DFT results

formula & functional & Ti–N distance in the transition state, breaking bond [Å] & modulus of the imaginary harmonic frequency of the transition structure on a rigid slab [cm⁻¹] & net Bader charge of the adsorbate at the transition state [e] & ΔZPE‡ (forward) [eV] \\
\hline
reaction Ti(HN(CH3)2)(N(CH3)2)N* → Ti(N(CH3)2)N* + HN(CH3)2* on N/Ti-terminated TiN(100) & rev-vdW-DF2 & 3.75 & 45 & -0.30 & -0.06 \\